First-principles data

orthorhombic TiIrPtCo [No. 47] / DFT (r2SCAN) / density of states within about 0.2 eV of the Fermi level: 0.514 states/eV per atom / mean Fermi velocity: 4.381 10⁵ m/s
NiAs-type ScTe [P63/mmc], -2% uniaxial strain along [1-100] / DFT (r2SCAN) / lowest optical phonon at the zone centre (negative if imaginary): 119.2 cm⁻¹
monoclinic Ni8AgAu [No. 10] / r2SCAN+rVV10 / volume: 12 Å³/atom
NaBeSb [P63/mmc] / DFT (PBEsol) / theoretical band gap: 0.9 eV
Pt3Mg [Pm-3m] / DFT (r2SCAN) / lowest optical phonon at the zone centre (negative if imaginary): 117.0 cm⁻¹
ScGaN2 [Pmn21] / DFT (r2SCAN) (remark: without LO-TO splitting) / top optical phonon: 657 cm-1
cubic NbMo2 [No. 227] / SevenNet-l3i5 (machine-learned potential) / bulk modulus: 246 GPa
SiGe [P3m1] / DFT (r2SCAN) / theoretical band gap: 0.7 eV; vs lab value: Si0.5Ge0.5 (alloy, amorphous): optical gap 1.43 eV (film, hydrogenated a-Si,Ge:H, about 50 at.% Ge, magnetron sputtered, Tauc plot)
tetragonal K2MnF2Cl4 [No. 139] / r2SCAN+SOC / largest spin moment on one atom: 2.940 μB / largest orbital moment on one atom, in size: 0.000 μB
NaSbSe2 [R3m] / rSCAN / energy of formation: -0.7 eV/atom
rhombohedral YPdSi2 [No. 166], fixed YPdGe2 cell / DFT (PBEsol) / resistivity times mean free path, ρλ (in the basal plane): 14.41 10⁻¹⁶ Ω m² / resistivity times mean free path, ρλ (along c): 16.26 10⁻¹⁶ Ω m²
BaAg3Pb [Fmm2] / DFT (PBEsol) / density of states within about 0.4 eV of the Fermi level: 0.460 states/eV per atom / highest zone-centre vibration of the computed cell: 148.9 cm⁻¹